Calculated properties

## LaZn2HgSi (I4mm)
HSE06 hybrid DFT results
remark: without LO-TO splitting
maximum zone-center phonon frequency (no LO-TO splitting): 294 cm⁻¹

## tetragonal SnFe2Ge (No. 123)
DFT (PBEsol) results
remark: without LO-TO splitting
maximum zone-center phonon frequency (no LO-TO splitting): 293 cm⁻¹

## rhombohedral lithium indate (LiInO2) (No. 160)
PET-OMAD-S+D3(BJ) (machine-learned potential) results
remark: without LO-TO splitting
maximum zone-center phonon frequency (no LO-TO splitting): 506 cm⁻¹

## orthorhombic Rh2Ta (No. 63), -3.6% biaxial strain in the (010) plane
HSE06 hybrid DFT results
remark: without LO-TO splitting
maximum zone-center phonon frequency (no LO-TO splitting): 266 cm⁻¹